Computed values

| Crystal | System | Method | Remark | Result |
|---|---|---|---|---|
| the reaction SiF* → F* + Si* on Si-terminated PtSi(011) (axes b < a < c) | - | r2SCAN+rVV10//rev-vdW-DF2 | the same calculation in rev-vdW-DF2 missed its lab check | activation energy from the adsorbed reactant 0.91 eV |
| gas-phase oxidative addition Rh(acac)(cod) + NH3 → RhH(acac)(NH2)(cod) | acac: acetylacetonate, cod: 1,5-cyclooctadiene | transition-state theory with Eckart tunneling on r2SCAN-D4//ωB97X-D3(BJ) | the same calculation in ωB97M-V missed its lab check on rates; may be far slower at low pressure | log10 k at 100 °C (high-pressure limit, k in cm³ molecule⁻¹ s⁻¹) -33.1; log10 k at 200 °C (high-pressure limit, k in cm³ molecule⁻¹ s⁻¹) -28.9; log10 k at 300 °C (high-pressure limit, k in cm³ molecule⁻¹ s⁻¹) -26.1; log10 k at 400 °C (high-pressure limit, k in cm³ molecule⁻¹ s⁻¹) -24.1 |
| polar Pca2₁ phase of ZrO₂ with 12.5 cat.% Sc and 12.5 cat.% Ta | zero pressure, single Zr₂₄Sc₄Ta₄O₆₄ SQS realization, uniform (no nucleation or domain walls) switching via Pbcm with through-plane O displacement past the cations | r2SCAN meta-GGA | not checked against measurements | ΔEsw (switching barrier) 138.5 meV per formula unit; energy offset of the reversed-polarization state from the starting state, without dopant migration 0.8 meV per formula unit; spontaneous polarization Ps (half the switched charge along c) 68.9 μC/cm² |
| amorphous Ga-Zn mixed oxide with a molar Ga-to-Zn ratio of 5:1 | Ga atom (bonded to 5 O at 1.89 to 2.13 Å), melt-quench model no. 1, without defects | r2SCAN meta-GGA | such values missed their lab check; a learned potential made the glass | ⁷¹Ga QCC (C_Q) -17.7 MHz; electric-field-gradient (EFG) asymmetry η 0.21 |